* Ag3SbTe3 (Pnma): r2SCAN+rVV10 magnetic moment per atom 0.00 Bohr magnetons per atom
* V2O5 (Pnma): r2SCAN free energy of adsorption ΔG_ads of OH 1.79 eV, overpotential for the oxygen evolution reaction (OER) 1.25 V, ΔG(OH* → O*) 2.48 eV, absolute deviation of the OH* → O* reaction free energy from 1.6 eV 0.88 eV
* orthorhombic NiIrSi2 (Pmc21): r2SCAN magnetic moment per atom 0.00 Bohr magnetons per atom
* rhombohedral Mn2AlCr3Se8 (R-3m): r2SCAN+rVV10 ΔHf -0.91 eV per atom
* hexagonal Pr2Mn3Cu9Sb7 (P-6), (10-10) surface: RPBE RPBE adsorption energy of H -0.72 eV, RPBE adsorption energy of S -2.21 eV, RPBE adsorption energy of H relative to that of S 1.49 eV
* orthorhombic CuTi6N4 (Cmcm): r2SCAN V/N 11.1 Å³ per atom
* monoclinic Mg3Se2S (Cc), (13-3) surface: r2SCAN+rVV10 surface energy γ 0.67 J/m2
* monoclinic Zr6Mn7 (C2/m): r2SCAN (remark: 34% if the elements aren't told apart) fractional area of the dominant set of symmetry-equivalent faces on the Wulff polyhedron 13 %
* tetragonal Ga2AsS (P4/mmm): r2SCAN magnetic moment per atom 0.00 Bohr magnetons per atom
* rhombohedral Ba4ZnO (R-3m): r2SCAN (remark: the magnetic order is undecided) magnetic moment per atom 0.00 Bohr magnetons per atom
* rhombohedral Tb4HgS2 (R-3m), (0001) surface: r2SCAN (remark: on (0001), with the saddle 0.33 eV below the gas) energy barrier for dissociating gaseous NH3 on the surface (r²SCAN) 0.00 eV
* hexagonal LuPt2B (P6222), (21-30) surface: r2SCAN surface energy γ 1.91 J/m2